DFT results

[the study of doping limits (r²SCAN, against HSE06's band edges)] SrBe2N2 (I4/mcm): p-type Fermi level limit above Ev = 0.39 eV, depth of the n-type pinning level below the bottom of the conduction band = -0.96 eV
[the study of doping limits (r²SCAN+rVV10, against HSE06's band edges)] Na3TaTe4 (P-43m): p-type Fermi level limit above Ev = 0.84 eV, depth of the n-type pinning level below the bottom of the conduction band = 0.31 eV, lower of the two doping limits, each measured into the gap from its band edge = 0.31 eV
[the study of doping limits (r²SCAN, against HSE06's band edges)] chalcopyrite magnesium silicon arsenide: p-type Fermi level limit above Ev = 0.02 eV, depth of the n-type pinning level below the bottom of the conduction band = 0.07 eV, larger of the n-type and p-type doping limits = 0.07 eV
[the study of doping limits (r²SCAN, against HSE06's band edges)] LiCuSe (P4/nmm): p-type Fermi level limit above Ev = -0.74 eV, depth of the n-type pinning level below the bottom of the conduction band = 1.40 eV
[the study of doping limits (r²SCAN+rVV10, against HSE06's band edges)] RbLuSe2 (P63/mmc): p-type Fermi level limit above Ev = -0.61 eV, depth of the n-type pinning level below the bottom of the conduction band = -0.71 eV
[the study of doping limits (r²SCAN+rVV10, against HSE06's band edges)] Ba3AlP3 (Cmce): p-type Fermi level limit above Ev = -0.08 eV, depth of the n-type pinning level below the bottom of the conduction band = -0.39 eV
[the study of doping limits (r²SCAN, against HSE06's band edges)] Cu3PS4 (P63mc): p-type Fermi level limit above Ev = -1.20 eV, depth of the n-type pinning level below the bottom of the conduction band = 0.50 eV
[the study of doping limits (r²SCAN+rVV10, against HSE06's band edges)] vacancy-ordered double perovskite cesium hafnium iodide: p-type Fermi level limit above Ev = -0.11 eV, depth of the n-type pinning level below the bottom of the conduction band = -0.24 eV
[the study of doping limits (r²SCAN, against HSE06's band edges)] Ca2CuO2Cl (R-3m): p-type Fermi level limit above Ev = 0.20 eV, depth of the n-type pinning level below the bottom of the conduction band = 1.81 eV
[the study of doping limits (r²SCAN, against HSE06's band edges)] LiRhSe2 (P-3m1): p-type Fermi level limit above Ev = -0.68 eV, depth of the n-type pinning level below the bottom of the conduction band = 0.41 eV